With DD-PBE0, we obtain for self-trapped holes (a peroxide at charge +2) in amorphous In-Ga-Zn oxide (In:Ga:Zn = 1:1:2) (on atoms within a few Å of an O site at the top of the valence band, originally bonded to Zn at 1.82 Å, Zn at 1.91 Å, In at 2.14 Å, Fermi level at the conduction band minimum, against the perfect film) (remark: a learned potential made the glass; not checked against measurements, and a related check on crystals missed; a single hole may be bound too weakly; one site in one model; its electronic state is unsure) a formation energy in charge state +1 of 2.88 eV.
With r2SCAN+rVV10//rev-vdW-DF2, we obtain for CH2CHCH adsorbed on Si-terminated tetragonal MoSi2(112) (remark: the same calculation in rev-vdW-DF2 missed its lab check) a formation energy relative to CH$_4$(g) and H$_2$(g) of 2.55 eV.
Calculations on C$_2$H$_5$ adsorbed on the Ni/Si termination of NiSi(111) with RPBE//rev-vdW-DF2 (remark: the same calculation in rev-vdW-DF2 missed its lab check) yield a formation energy relative to CH$_4$(g) and H$_2$(g) of 0.80 eV.
Calculations on one Cl atom replacing one O atom in a-InGaZnO$_4$ cooled at a rate of 3 K ps⁻¹ (at an O site originally bonded to Ga at 1.85 Å, Zn at 1.96 Å, In at 2.16 Å, In at 2.38 Å, Fermi level at the conduction band minimum, against ½Cl2 and ½O2) with DFT (r2SCAN) (remark: a learned potential made the glass; not checked against measurements; one site in one model) yield a formation energy in charge state +1 of 2.78 eV and a formation energy in charge state -1 of 4.60 eV.
With optB88-vdW//rev-vdW-DF2, we obtain for RhCl(PF3)/Rh(111) (remark: the same calculation in rev-vdW-DF2 missed its lab check) a formation energy (reference states: Rh(s), HCl(g), HF(g), PH$_3$(g), H$_2$(g)) of -3.43 eV.
Calculations on interstitial O in amorphous Ga2O3 (at a site where it rests at charge 0 as a peroxide ion, with O bonded to Ga at 2.14 Å, Ga at 2.16 Å, and O bonded to Ga at 1.84 Å, Fermi level at the conduction band minimum, against ½O2) with HISS (remark: a learned potential made the glass; not checked against measurements, and a related check on crystals missed; a single hole may be bound too weakly; one site in one model) yield a formation energy in charge state -1 of -1.18 eV.
With optB88-vdW//rev-vdW-DF2, we obtain for Sc(CH$_3$)I$_2$ adsorbed on the Al/Sc termination of Al$_3$Sc(111) (remark: the same calculation in rev-vdW-DF2 missed its lab check) a formation energy ΔE$_f$ with respect to solid scandium and gaseous CH$_4$, HI and H$_2$ of -5.16 eV.
With rev-vdW-DF2, we obtain for CH$_3$C(CH$_2$)O on the (10-15) surface of ruthenium (remark: this method missed its lab check) a reaction energy to form it from the gases CH$_4$, H$_2$O and H$_2$ of 1.26 eV.